DFT results

PET-MAD-S 1.6+D3(BJ) (machine-learned potential) predicts that Cs₂LiInCl₆ [P4/mmm] (+3.6% uniaxial strain along [110]) has an energy relative to the unstrained structure of 4.487 meV atom⁻¹ and a uniaxial stress (tension positive) of 1.412 GPa. MACE-MPA-0+D3(BJ) (machine-learned potential) predicts that InGa₃TeSe₃ [P3m1] (+1.2% shear strain between [1-100] and [11-20]) has an energy relative to the unstrained structure of 0.295 meV atom⁻¹ and a τ of 0.291 GPa. PBEsol+D3(BJ) gives RbBr [Pm-3m] (+1% biaxial strain in the (001) plane) an energy relative to the unstrained structure of 0.842 meV atom⁻¹ and a half-trace of the in-plane stress tensor (compression negative) of 0.461 GPa. PET-OMat-S (machine-learned potential) predicts that Ru₄IrNi₃ [Fmm2] (-3% biaxial strain in the (010) plane) has an energy relative to the unstrained structure of 38.59 meV atom⁻¹ and a half-trace of the in-plane stress tensor (compression negative) of -17.24 GPa. GFN1-xTB (tight binding) gives zincblende SiC (+3% biaxial strain in the (001) plane) an energy relative to the unstrained structure of 21.27 meV atom⁻¹ and a half-trace of the in-plane stress tensor (compression negative) of 9.823 GPa. PET-MAD-S 1.6 (machine-learned potential) predicts that InAlNSb [R3m] (-1.5% uniaxial strain along [1-100]) has an energy relative to the unstrained structure of 0.968 meV atom⁻¹ and a uniaxial stress (tension positive) of -1.004 GPa. SevenNet-0 (machine-learned potential) gives brookite (TiO₂) (+1% biaxial strain in the (001) plane, other dimensions held) an energy relative to the unstrained structure of 2.875 meV atom⁻¹ and a half-trace of the in-plane stress tensor (compression negative) of 4.080 GPa. LDA predicts that a free-standing 2D crystal of ZrS₂ (+1.5% uniaxial strain along a shortest lattice vector) has an energy relative to the unstrained structure of 1.717 meV atom⁻¹ and a uniaxial membrane stress (negative in compression) of 1.136 N/m. r²SCAN predicts that Si2GeSn [P3m1] (+2% biaxial strain in the (0001) plane) has an energy relative to the unstrained structure of 9.787 meV atom⁻¹ and a half-trace of the in-plane stress tensor (compression negative) of 3.178 GPa. MACE-MPA-0 (machine-learned potential) predicts that GeSi₂N₄ [Cc] (-2% uniaxial strain along [001]) has an energy relative to the unstrained structure of 5.735 meV atom⁻¹ and a uniaxial stress (tension positive) of -8.944 GPa. SevenNet-l3i5 (machine-learned potential) predicts that Ba₃Ti₂SnO₉ [Amm2] (+0.8% uniaxial strain along [001]) has an energy relative to the unstrained structure of 0.485 meV atom⁻¹ and a uniaxial stress (tension positive) of 1.420 GPa. GGA-PBEsol gives a free-standing 2D crystal of ordered MoS₀.₅Se₁.₅ (+2% uniaxial strain in its plane, at right angles to a shortest lattice vector) an energy relative to the unstrained structure of 4.002 meV atom⁻¹ and a uniaxial membrane stress (negative in compression) of 2.216 N/m. MACE-MPA-0 (machine-learned potential) predicts that KNa₃In₂Al₂ [P-4m2] (+1% uniaxial strain along [110], other dimensions held) has an energy relative to the unstrained structure of 0.250 meV atom⁻¹ and a uniaxial stress (tension positive) of 0.309 GPa. PET-OMAD-S (machine-learned potential) predicts that BaCaTi₂O₆ [Amm2] (+2% biaxial strain in the (001) plane) has an energy relative to the unstrained structure of 9.805 meV atom⁻¹ and a half-trace of the in-plane stress tensor (compression negative) of 6.289 GPa. EAM (force field) predicts that L10 NiFe [P4/mmm] (+1% biaxial strain in the (001) plane, other dimensions held) has an energy relative to the unstrained structure of 1.971 meV atom⁻¹ and a half-trace of the in-plane stress tensor (compression negative) of 2.756 GPa. r²SCAN gives AgAuCuSn [P3m1] (-3% biaxial strain in the (0001) plane) (remark: doubtful) an energy relative to the unstrained structure of 12.87 meV atom⁻¹. GGA-PBEsol predicts that ordered In₀.₂₅Al₀.₇₅As [Cm] (+2% uniaxial strain along [001]) has an energy relative to the unstrained structure of 2.769 meV atom⁻¹ and a uniaxial stress (tension positive) of 1.894 GPa. PET-OMat-S (machine-learned potential) gives Ta₄WN₅ [P-6m2] (+2% uniaxial strain along [0001]) an energy relative to the unstrained structure of 7.833 meV atom⁻¹ and a uniaxial stress (tension positive) of 11.17 GPa. rigid-ion Morse (force field) gives gahnite (ZnAl₂O₄) (+1.5% biaxial strain in the (001) plane) an energy relative to the unstrained structure of 2.853 meV atom⁻¹ and a half-trace of the in-plane stress tensor (compression negative) of 3.217 GPa. PET-OMat-S (machine-learned potential) gives ordered Sc₀.₈Al₀.₂N [R-3m] (-1.5% uniaxial strain along [11-20], other dimensions held) an energy relative to the unstrained structure of 3.095 meV atom⁻¹ and a uniaxial stress (tension positive) of -6.213 GPa. PET-MAD-S 1.6 (machine-learned potential) predicts that Mg₅CdO₆ [C2/m] (-0.75% biaxial strain in the (001) plane) has an energy relative to the unstrained structure of 1.209 meV atom⁻¹ and a half-trace of the in-plane stress tensor (compression negative) of -2.673 GPa. EAM (force field) gives MoCo₉ [P-6m2] (-0.8% biaxial strain in the (0001) plane) an energy relative to the unstrained structure of 1.497 meV atom⁻¹ and a half-trace of the in-plane stress tensor (compression negative) of -2.608 GPa. PET-OMat-S (machine-learned potential) predicts that Co₇Cu₃ [Amm2] (+1% uniaxial strain along [010]) has an energy relative to the unstrained structure of 0.738 meV atom⁻¹ and a uniaxial stress (tension positive) of 2.069 GPa. MACE-MPA-0 (machine-learned potential) gives Sr2RuTiO6 [P4/mmm] (+0.8% biaxial strain in the (001) plane) an energy relative to the unstrained structure of 1.332 meV atom⁻¹ and a half-trace of the in-plane stress tensor (compression negative) of 2.088 GPa. r²SCAN gives ZrNbO₄ [P-4m2] (+1.5% biaxial strain in the (001) plane, other dimensions held) an energy relative to the unstrained structure of 8.978 meV atom⁻¹ and a half-trace of the in-plane stress tensor (compression negative) of 9.040 GPa. GGA-PBE predicts that Ge4SSe7 [C2] (+0.5% biaxial strain in the (010) plane) has an energy relative to the unstrained structure of 0.188 meV atom⁻¹ and a half-trace of the in-plane stress tensor (compression negative) of 0.206 GPa. PET-OMAD-S (machine-learned potential) predicts that CuBiOTe [P4/nmm] (+3% uniaxial strain along [001], other dimensions held) has an energy relative to the unstrained structure of 4.778 meV atom⁻¹ and a uniaxial stress (tension positive) of 2.668 GPa. PET-OMat-S (machine-learned potential) predicts that Fe3Ni5 [Pmm2] (+1% biaxial strain in the (001) plane, other dimensions held) has an energy relative to the unstrained structure of 2.810 meV atom⁻¹ and a half-trace of the in-plane stress tensor (compression negative) of 3.953 GPa. PET-MAD-S 1.6+D3(BJ) (machine-learned potential) gives a free-standing 2D crystal of SbAsN₂ (+1.5% biaxial strain in its plane) an energy relative to the unstrained structure of 3.810 meV atom⁻¹ and an average in-plane stress σ_2D (+ tensile, − compressive) of 1.261 N/m. SevenNet-0 (machine-learned potential) predicts that ordered Sn₀.₂₅Si₀.₇₅O₂ [C2/m] (+1% biaxial strain in the (100) plane, other dimensions held) has an energy relative to the unstrained structure of 3.717 meV atom⁻¹ and a half-trace of the in-plane stress tensor (compression negative) of 6.457 GPa. GFN1-xTB (tight binding) predicts that α-Si₃N₄ [P31c] (+1.6% biaxial strain in the (10-10) plane) has an energy relative to the unstrained structure of 6.239 meV atom⁻¹ and a half-trace of the in-plane stress tensor (compression negative) of 5.393 GPa. EAM (force field) gives Ta2Co [I4/mcm] (-1% biaxial strain in the (001) plane) an energy relative to the unstrained structure of 2.402 meV atom⁻¹ and a half-trace of the in-plane stress tensor (compression negative) of -2.450 GPa.